Computed values

CdCl₆CrCs₂ (No. 139) was studied in r²SCAN+U+rVV10, where its magnetic moment on the chromium atom equals 3.45 Bohr magnetons.

Within r²SCAN+U, F₂I₄Rb₂U (No. 12) is found to have a magnetic moment on the uranium atom of 1.57 Bohr magnetons and a magnetic moment on the fluorine atom of -0.04 Bohr magnetons.